At the BLYP level, cubic Cu₂P(111) surface in Fm3̄m (9.4 Å thick layer) shows a density of states within about 0.2 eV of the Fermi energy of 0.541 states/eV per atom.
At the HSE06 level, orthorhombic Sc₆FeZn₅(001) surface in Immm (6.9 Å thick layer) shows a density of states within about 0.2 eV of the Fermi energy of 0.545 states/eV per atom.
According to PBEsol, orthorhombic Zr₂CoSi(010) surface in Pmc2₁ (10.6 Å thick layer) has a density of states within about 0.2 eV of the Fermi energy of 1.086 states/eV per atom.
At the HSE06 level, trigonal Au₃CuIn₂Sn₆(101̄0) surface in P3̄m1 (3.8 Å thick layer) shows a density of states within about 0.2 eV of the Fermi energy of 0.420 states/eV per atom.
According to PBEsol, trigonal Hf₂Ni₄ZnGa in P3̄m1 has a density of states within about 0.2 eV of the Fermi energy of 0.647 states/eV per atom, a Voigt–Reuss–Hill shear modulus of 63.69 GPa, a Young's modulus E in the Hill approximation of 170.1 GPa, a second-order elastic constant C11 of 259.5 GPa, a second-order elastic constant C12 of 144.7 GPa and a second-order elastic constant C13 of 117.5 GPa.
At the HSE06 level, trigonal Cu₂Al in P3̄m1 shows a density of states within about 0.2 eV of the Fermi energy of 0.182 states/eV per atom.
According to mBEEF, hexagonal TaNb₃C₂N₂ in P6̄m2 has a density of states within about 0.2 eV of the Fermi energy of 0.400 states/eV per atom.
At the r2SCAN level, monoclinic CoCrP₂(001) surface in P2₁/m (5.8 Å thick layer) shows a density of states within about 0.2 eV of the Fermi energy of 0.423 states/eV per atom, a near-EF spin polarization of 40.82 % and a largest on-site spin moment of 2.595 μB.
At the HSE06+D3(BJ) level, an atomically thin sheet of hexagonal titanium(IV) telluride in P6₃mc (3-layer slab) shows a density of states within about 0.2 eV of the Fermi energy of 0.310 states/eV per atom.
At the PBEsol level, the (111) surface of K2IrBr6 in Fm-3m (11.7 Å film) shows a density of states within about 0.2 eV of the Fermi energy of 0.881 states/eV per atom.
At the r2SCAN+D3(BJ)-ATM+SOC level, tetragonal HfZrAg(100) surface in I4mm (4.8 Å thick layer) shows a density of states within about 0.2 eV of the Fermi energy of 1.177 states/eV per atom.
According to HSE06, monoclinic Fe₆Ga₂Al(100) surface in C2/m (7.9 Å thick layer) (remark: doubtful: the cells may differ in a second way, such as a distortion that only some of them made, so their differences needn't come from the stated change) has a density of states within about 0.2 eV of the Fermi energy of 0.302 states/eV per atom and a near-EF spin polarization of -16.13 %.
According to LDA, monoclinic Pd₂Au₂AgCu₂(001) surface in C2/m (17.7 Å thick layer) has a density of states within about 0.2 eV of the Fermi energy of 0.318 states/eV per atom.
At the r2SCAN+SOC level, tetragonal Ag₇Cu₃(101) surface in P4/mmm (8.5 Å thick layer) shows a density of states within about 0.2 eV of the Fermi energy of 0.303 states/eV per atom.
According to GAM, a (110) slab of CaLaZnIn (~8 Å thick, outermost Ca replaced by Ba) (remark: doubtful) has a density of states within about 0.2 eV of the Fermi energy of 0.833 states/eV per atom.
At the HSE06 level, the (10-10) surface of Y3NiSn5 in P-62m (6.6 Å film) shows a density of states within about 0.2 eV of the Fermi energy of 0.341 states/eV per atom.